Within HSE06-D3(BJ) on r2SCAN+rVV10 geometries, a bilayer of WSiGeN4 (N-Ge-N-W-N-Si-N from the bottom) on MoSi2N4 in AbBcBbA CbBaBbC stacking (sites lettered from the bottom, anions in capitals, strained to a common lattice) (remark: not checked against measurements; sensitive to the layer spacing, which this method didn't relax) is found to have an energy above the AbBcBbA BaAcAaB stacking of 54.82 meV per unit cell.